PtNi$_{3}$La$_{4}$O$_{10}$ (P$\bar{1}$), -2% (001) biaxial strain | r2SCAN | average volume per atom: 12.8 Å^3/atom